DFT results

## gaseous Ti(O)H, name: hydridooxotitanium
binary-encounter-Bethe (BEB) theory on Hartree-Fock orbitals with an ωB97M-V threshold results
remark: not checked against measurements; its ionization threshold is unsure; Hartree-Fock's electronic state may differ from DFT's
total electron-impact ionization cross section Q_ion(70 eV): 6.62 Å²
total electron-impact ionization cross section Q_ion(100 eV): 6.40 Å²
total electron-impact ionization cross section Q_ion(200 eV): 5.15 Å²
total electron-impact ionization cross section Q_ion(500 eV): 3.10 Å²
total electron-impact ionization cross section Q_ion(1000 eV): 1.90 Å²

## gaseous SnH2(PH3), name: dihydrido(phosphine)tin
binary-encounter-Bethe (BEB) theory on Hartree-Fock orbitals with an ωB97M-V threshold results
remark: not checked against measurements
total electron-impact ionization cross section Q_ion(70 eV): 10.2 Å²
total electron-impact ionization cross section Q_ion(100 eV): 9.27 Å²
total electron-impact ionization cross section Q_ion(200 eV): 6.63 Å²
total electron-impact ionization cross section Q_ion(500 eV): 3.60 Å²
total electron-impact ionization cross section Q_ion(1000 eV): 2.11 Å²

## gaseous FeF, name: iron monofluoride
binary-encounter-Bethe (BEB) theory on Hartree-Fock orbitals with an ωB97M-V threshold results
remark: not checked against measurements; Hartree-Fock's electronic state may differ from DFT's; a ground state's spin is unsure
total electron-impact ionization cross section Q_ion(70 eV): 4.28 Å²
total electron-impact ionization cross section Q_ion(100 eV): 4.36 Å²
total electron-impact ionization cross section Q_ion(200 eV): 3.89 Å²
total electron-impact ionization cross section Q_ion(500 eV): 2.61 Å²
total electron-impact ionization cross section Q_ion(1000 eV): 1.69 Å²

## gaseous SnH(OMe), name: hydrido(methoxo)tin
binary-encounter-Bethe (BEB) theory on Hartree-Fock orbitals with an ωB97M-V threshold results
remark: not checked against measurements
total electron-impact ionization cross section Q_ion(70 eV): 8.86 Å²
total electron-impact ionization cross section Q_ion(100 eV): 8.46 Å²
total electron-impact ionization cross section Q_ion(200 eV): 6.57 Å²
total electron-impact ionization cross section Q_ion(500 eV): 3.80 Å²
total electron-impact ionization cross section Q_ion(1000 eV): 2.29 Å²

## gaseous GaMe2Et, name: ethyldimethylgallium
binary-encounter-Bethe (BEB) theory on Hartree-Fock orbitals with an ωB97M-V threshold results
remark: not checked against measurements
total electron-impact ionization cross section Q_ion(70 eV): 14.8 Å²
total electron-impact ionization cross section Q_ion(100 eV): 14.4 Å²
total electron-impact ionization cross section Q_ion(200 eV): 11.5 Å²
total electron-impact ionization cross section Q_ion(500 eV): 6.85 Å²
total electron-impact ionization cross section Q_ion(1000 eV): 4.23 Å²

## gaseous SiBr3, name: tribromosilyl radical
binary-encounter-Bethe (BEB) theory on Hartree-Fock orbitals with an ωB97M-V threshold results
remark: not checked against measurements
total electron-impact ionization cross section Q_ion(70 eV): 14.3 Å²
total electron-impact ionization cross section Q_ion(100 eV): 13.3 Å²
total electron-impact ionization cross section Q_ion(200 eV): 9.94 Å²
total electron-impact ionization cross section Q_ion(500 eV): 5.54 Å²
total electron-impact ionization cross section Q_ion(1000 eV): 3.28 Å²

## gaseous SiH(OEt), name: ethoxohydridosilicon
binary-encounter-Bethe (BEB) theory on Hartree-Fock orbitals with an ωB97M-V threshold results
remark: not checked against measurements
total electron-impact ionization cross section Q_ion(70 eV): 10.4 Å²
total electron-impact ionization cross section Q_ion(100 eV): 10.0 Å²
total electron-impact ionization cross section Q_ion(200 eV): 7.92 Å²
total electron-impact ionization cross section Q_ion(500 eV): 4.63 Å²
total electron-impact ionization cross section Q_ion(1000 eV): 2.80 Å²

## gaseous Al(OH)2, name: dihydroxoaluminium
binary-encounter-Bethe (BEB) theory on Hartree-Fock orbitals with an ωB97M-V threshold results
remark: not checked against measurements
total electron-impact ionization cross section Q_ion(70 eV): 6.29 Å²
total electron-impact ionization cross section Q_ion(100 eV): 6.22 Å²
total electron-impact ionization cross section Q_ion(200 eV): 5.10 Å²
total electron-impact ionization cross section Q_ion(500 eV): 3.08 Å²
total electron-impact ionization cross section Q_ion(1000 eV): 1.89 Å²

## gaseous SiI(NMe2)3, name: tris(dimethylamino)iodosilane
binary-encounter-Bethe (BEB) theory on Hartree-Fock orbitals with an ωB97M-V threshold results
remark: not checked against measurements
total electron-impact ionization cross section Q_ion(70 eV): 31.5 Å²
total electron-impact ionization cross section Q_ion(100 eV): 30.3 Å²
total electron-impact ionization cross section Q_ion(200 eV): 23.6 Å²
total electron-impact ionization cross section Q_ion(500 eV): 13.7 Å²
total electron-impact ionization cross section Q_ion(1000 eV): 8.25 Å²

## gaseous AlMe2(OMe), name: methoxodimethylaluminium
binary-encounter-Bethe (BEB) theory on Hartree-Fock orbitals with an ωB97M-V threshold results
remark: not checked against measurements
total electron-impact ionization cross section Q_ion(70 eV): 13.1 Å²
total electron-impact ionization cross section Q_ion(100 eV): 12.7 Å²
total electron-impact ionization cross section Q_ion(200 eV): 10.1 Å²
total electron-impact ionization cross section Q_ion(500 eV): 5.91 Å²
total electron-impact ionization cross section Q_ion(1000 eV): 3.58 Å²

## gaseous FeCl(CO)3, name: tricarbonylchloroiron
binary-encounter-Bethe (BEB) theory on Hartree-Fock orbitals with an ωB97M-V threshold results
remark: not checked against measurements; Hartree-Fock's electronic state may differ from DFT's; a ground state's spin is unsure
total electron-impact ionization cross section Q_ion(70 eV): 13.0 Å²
total electron-impact ionization cross section Q_ion(100 eV): 13.4 Å²
total electron-impact ionization cross section Q_ion(200 eV): 11.7 Å²
total electron-impact ionization cross section Q_ion(500 eV): 7.47 Å²
total electron-impact ionization cross section Q_ion(1000 eV): 4.70 Å²

## gaseous Se(SH), name: (sulfanyl)selenium
binary-encounter-Bethe (BEB) theory on Hartree-Fock orbitals with an ωB97M-V threshold results
remark: not checked against measurements
total electron-impact ionization cross section Q_ion(70 eV): 8.07 Å²
total electron-impact ionization cross section Q_ion(100 eV): 7.46 Å²
total electron-impact ionization cross section Q_ion(200 eV): 5.50 Å²
total electron-impact ionization cross section Q_ion(500 eV): 3.04 Å²
total electron-impact ionization cross section Q_ion(1000 eV): 1.80 Å²

## gaseous RuCl(CO), name: carbonylchlororuthenium
binary-encounter-Bethe (BEB) theory on Hartree-Fock orbitals with an ωB97M-V threshold results
remark: not checked against measurements; Hartree-Fock's electronic state may differ from DFT's; a ground state's spin is unsure
total electron-impact ionization cross section Q_ion(70 eV): 10.8 Å²
total electron-impact ionization cross section Q_ion(100 eV): 10.7 Å²
total electron-impact ionization cross section Q_ion(200 eV): 8.71 Å²
total electron-impact ionization cross section Q_ion(500 eV): 5.26 Å²
total electron-impact ionization cross section Q_ion(1000 eV): 3.22 Å²

## gaseous NMe2Pr, name: N,N-dimethylpropylamine
binary-encounter-Bethe (BEB) theory on Hartree-Fock orbitals with an ωB97M-V threshold results
remark: not checked against measurements
total electron-impact ionization cross section Q_ion(70 eV): 15.9 Å²
total electron-impact ionization cross section Q_ion(100 eV): 15.6 Å²
total electron-impact ionization cross section Q_ion(200 eV): 12.4 Å²
total electron-impact ionization cross section Q_ion(500 eV): 7.26 Å²
total electron-impact ionization cross section Q_ion(1000 eV): 4.40 Å²

## gaseous InMe3(PH3), name: trimethyl(phosphine)indium
binary-encounter-Bethe (BEB) theory on Hartree-Fock orbitals with an ωB97M-V threshold results
remark: not checked against measurements
total electron-impact ionization cross section Q_ion(70 eV): 18.5 Å²
total electron-impact ionization cross section Q_ion(100 eV): 17.8 Å²
total electron-impact ionization cross section Q_ion(200 eV): 13.9 Å²
total electron-impact ionization cross section Q_ion(500 eV): 8.17 Å²
total electron-impact ionization cross section Q_ion(1000 eV): 4.97 Å²

## gaseous LaHCl2, name: dichlorohydridolanthanum
binary-encounter-Bethe (BEB) theory on Hartree-Fock orbitals with an ωB97M-V threshold results
remark: not checked against measurements; Hartree-Fock's electronic state may differ from DFT's
total electron-impact ionization cross section Q_ion(70 eV): 12.2 Å²
total electron-impact ionization cross section Q_ion(100 eV): 11.5 Å²
total electron-impact ionization cross section Q_ion(200 eV): 8.79 Å²
total electron-impact ionization cross section Q_ion(500 eV): 4.99 Å²
total electron-impact ionization cross section Q_ion(1000 eV): 2.98 Å²

## gaseous SbCl, name: antimony monochloride
binary-encounter-Bethe (BEB) theory on Hartree-Fock orbitals with an ωB97M-V threshold results
remark: not checked against measurements
total electron-impact ionization cross section Q_ion(70 eV): 8.09 Å²
total electron-impact ionization cross section Q_ion(100 eV): 7.42 Å²
total electron-impact ionization cross section Q_ion(200 eV): 5.41 Å²
total electron-impact ionization cross section Q_ion(500 eV): 2.97 Å²
total electron-impact ionization cross section Q_ion(1000 eV): 1.75 Å²

## gaseous SiCl(OMe), name: chloro(methoxo)silicon
binary-encounter-Bethe (BEB) theory on Hartree-Fock orbitals with an ωB97M-V threshold results
remark: not checked against measurements
total electron-impact ionization cross section Q_ion(70 eV): 10.2 Å²
total electron-impact ionization cross section Q_ion(100 eV): 9.91 Å²
total electron-impact ionization cross section Q_ion(200 eV): 7.81 Å²
total electron-impact ionization cross section Q_ion(500 eV): 4.56 Å²
total electron-impact ionization cross section Q_ion(1000 eV): 2.76 Å²

## gaseous SiHBrI2, name: bromodiiodosilane
binary-encounter-Bethe (BEB) theory on Hartree-Fock orbitals with an ωB97M-V threshold results
remark: not checked against measurements
total electron-impact ionization cross section Q_ion(70 eV): 16.9 Å²
total electron-impact ionization cross section Q_ion(100 eV): 15.5 Å²
total electron-impact ionization cross section Q_ion(200 eV): 11.3 Å²
total electron-impact ionization cross section Q_ion(500 eV): 6.21 Å²
total electron-impact ionization cross section Q_ion(1000 eV): 3.66 Å²

## gaseous Mo(O)H, name: hydridooxomolybdenum
binary-encounter-Bethe (BEB) theory on Hartree-Fock orbitals with an ωB97M-V threshold results
remark: not checked against measurements; Hartree-Fock's electronic state may differ from DFT's
total electron-impact ionization cross section Q_ion(70 eV): 6.54 Å²
total electron-impact ionization cross section Q_ion(100 eV): 6.43 Å²
total electron-impact ionization cross section Q_ion(200 eV): 5.26 Å²
total electron-impact ionization cross section Q_ion(500 eV): 3.18 Å²
total electron-impact ionization cross section Q_ion(1000 eV): 1.95 Å²

## gaseous GeCl2(py), name: dichloro(pyridine)germanium
binary-encounter-Bethe (BEB) theory on Hartree-Fock orbitals with an ωB97M-V threshold results
remark: not checked against measurements
total electron-impact ionization cross section Q_ion(70 eV): 21.3 Å²
total electron-impact ionization cross section Q_ion(100 eV): 20.5 Å²
total electron-impact ionization cross section Q_ion(200 eV): 16.0 Å²
total electron-impact ionization cross section Q_ion(500 eV): 9.27 Å²
total electron-impact ionization cross section Q_ion(1000 eV): 5.59 Å²

## gaseous MoCl4(NCMe)2, name: bis(acetonitrile)tetrachloromolybdenum
binary-encounter-Bethe (BEB) theory on Hartree-Fock orbitals with an ωB97M-V threshold results
remark: not checked against measurements; its ionization threshold is unsure; Hartree-Fock's electronic state may differ from DFT's
total electron-impact ionization cross section Q_ion(70 eV): 29.8 Å²
total electron-impact ionization cross section Q_ion(100 eV): 28.9 Å²
total electron-impact ionization cross section Q_ion(200 eV): 22.7 Å²
total electron-impact ionization cross section Q_ion(500 eV): 13.3 Å²
total electron-impact ionization cross section Q_ion(1000 eV): 8.01 Å²

## gaseous AlCpMe2, name: (cyclopentadienyl)dimethylaluminium
binary-encounter-Bethe (BEB) theory on Hartree-Fock orbitals with an ωB97M-V threshold results
remark: not checked against measurements
total electron-impact ionization cross section Q_ion(70 eV): 19.7 Å²
total electron-impact ionization cross section Q_ion(100 eV): 19.0 Å²
total electron-impact ionization cross section Q_ion(200 eV): 14.8 Å²
total electron-impact ionization cross section Q_ion(500 eV): 8.54 Å²
total electron-impact ionization cross section Q_ion(1000 eV): 5.15 Å²

## gaseous Se(OH)(OMe), name: hydroxo(methoxo)selenium
binary-encounter-Bethe (BEB) theory on Hartree-Fock orbitals with an ωB97M-V threshold results
remark: not checked against measurements
total electron-impact ionization cross section Q_ion(70 eV): 9.57 Å²
total electron-impact ionization cross section Q_ion(100 eV): 9.48 Å²
total electron-impact ionization cross section Q_ion(200 eV): 7.72 Å²
total electron-impact ionization cross section Q_ion(500 eV): 4.63 Å²
total electron-impact ionization cross section Q_ion(1000 eV): 2.83 Å²